First-principles data

| Formula | Symmetry | Case | Method | Result |
|---|---|---|---|---|
| SrLa₂Nb₂WO₁₂ | I4₁/a, #88 | - | DFT (r2SCAN) | phonon mean free path at which the normalized cumulative κ_L reaches 0.5 (BTE with r2SCAN, T = 600 K) 6.5 nm; isotope-pure κ_ph at T = 600 K, averaged over directions (BTE, r2SCAN) 1.62 W/mK; τ_4ph⁻¹/τ_tot⁻¹ for heat-carrying modes (r2SCAN-BTE, T = 600 K) 10.2 % |
| aluminum antimonate | Cmmm, #65 | (1 0 0)-oriented surface | DFT (r2SCAN) | E_vac − E_VBM 8.06 eV |
| YNiAl₅ | P4/mmm, #123 | - | DFT (r2SCAN) | net magnetization 0.00 μB per atom |
| CaRh₂Si₂ | I4/mmm, #139 | - | DFT (PBEsol) | elastic shear modulus 82 GPa; modulus of elasticity in tension 205 GPa |
| BaWO₃F₂ | P2₁, #4 | start: r²SCAN | G0W0@r²SCAN | minimum direct G0W0 band gap (r2SCAN starting point) 6.07 eV; lowest direct bandgap relative to the fundamental bandgap (one-shot GW from r2SCAN) 0.03 eV |
| L12 zirconium trialuminide | - | - | DFT (r2SCAN) | bulk modulus 111 GPa |
| ZnAs2 | P21/c | temperature: 300 | DFT (r2SCAN) | lattice thermal conductivity κ_L in the c direction at 300 K from the phonon BTE with the r2SCAN functional 12.38 W/mK |
| NaCuO2 | Cmcm | temperature: 300 | Boltzmann equation in PET-MAD, on a structure that the potential relaxed and DFT didn't | average lattice thermal conductivity at 300 K from the Boltzmann transport equation with a machine-learned potential 8.94 W/mK; largest eigenvalue of the κ_l tensor at 300 K (MLIP + BTE) 18.37 W/mK; phonon thermal conductivity κ_ph in the direction where it is lowest, from the Boltzmann equation with an ML potential at 300 K 3.96 W/mK; lattice thermal conductivity anisotropy ratio κ_max/κ_min at 300 K (BTE, machine-learned potential) 4.64; MLIP-BTE average κ_lat at 300 K with no isotope scattering 9.02 W/mK; average phonon linewidth-to-frequency ratio at 300 K from the Boltzmann transport equation with a machine-learned interatomic potential 2.37 % |
| lead metaniobate | P3̄1m, #162 | - | DFT (r2SCAN) | net magnetization 0.00 μB per atom |
| Ti3B4C | R-3m | - | DFT (r2SCAN) | ΔH_f -1.07 eV atom⁻¹ |
| Ba₇LaSi₁₆ | P3̄m1, #164 | - | r²SCAN+rVV10 | bulk modulus 60 GPa |
| W₃MoOs₄ | Pmm2, #25 | - | DFT (r2SCAN) | elastic shear modulus 118 GPa; modulus of elasticity in tension 319 GPa |
| BaBiO₂I | Pnma, #62 | - | HSE06+D3 | calculated lowest direct bandgap 4.40 eV; density 7.09 g/cc; E_compound − E_competing phases 13 meV/atom |
| TlCuHfSe₃ | Cmcm, #63 | temperature: 300 | Boltzmann equation in the hybrid HSE06 | directionally averaged HSE06 κ_L at 300 K 0.76 W/mK; LTC in the most thermally resistive direction at 300 K from the phonon Boltzmann equation at the HSE06 level 0.28 W/mK; ratio of maximum to minimum directional lattice thermal conductivity at 300 K from the Boltzmann transport equation with HSE06 4.05; average phonon linewidth-to-frequency ratio at 300 K from the Boltzmann transport equation with HSE06 6.81 %; κ_C/(κ_P + κ_C) at 300 K (phonon BTE, HSE06) 19.79 % |
| Be₅Ge₂N₆ | P2₁2₁2, #18 | - | hybrid DFT (HSE06) | calculated lowest direct bandgap 4.47 eV; density 4.30 g/cc; E_compound − E_competing phases 45 meV/atom |
| Ba₇O₆ | I4/mmm, #139 | - | optB86b-vdW | density 5.91 g/cc; E_compound − E_competing phases 34 meV/atom; Fermi-level density of states 0.30 per eV per atom |
| MgAl₂GeN₄ | Pmn2₁, #31 | (0 1 0)-oriented surface | DFT (r2SCAN) | E_vac − E_VBM 4.91 eV |
| Ba₃HfTa₂S₉ | P6₃/mmc, #194 | - | r²SCAN with the gap of HSE06, with independent particles | film k at 248 nm 1.47; optical constant n of the film at a wavelength of 248 nm 2.38 |
| WMoO₆ | Pc, #7 | - | r²SCAN+U, of the electrons alone, at long wavelengths | Δn 0.237; index of refraction 2.302 |
| Ga2Si2O7 | C2/m | - | hybrid DFT (HSE06) | calculated lowest direct bandgap 5.74 eV; calculated band gap with SOC 5.74 eV |
| Sr₃SnS | Pnma, #62 | - | DFT (r2SCAN) | elastic shear modulus 19 GPa; modulus of elasticity in tension 48 GPa |
| AlGePN₄ | I2₁2₁2₁, #24 | - | DFT (r2SCAN) | V/N 10.2 A^3/atom |
| GaPa₃N₆ | Cmc2₁, #36 | - | r²SCANh | net magnetization 0.00 μB per atom |
| Zn₂Ga₂O₅ | R3m, #160 | - | HSE06 with spin-orbit coupling, on the junction's k-mesh | calculated band gap of the junction material with spin-orbit coupling 2.99 eV |